First-principles data

We ran GGA-PBEsol on Re_Ta at a ⟨100⟩-type edge dislocation in tantalum (Im3̄m) (b = ⟨100⟩, line direction ⟨011⟩, slip plane (011), defect spacing of 9.3 Å along the line) and found that its Re nearest-neighbour distance at the dislocation core is 2.59 Å, its Löwdin atomic charge of Re at the dislocation core is 0.14 e, its distance r from the core center, most stable site is 1.2 Å and its percentage excess in Voronoi volume at its preferred site in the pristine core is -9.6 %.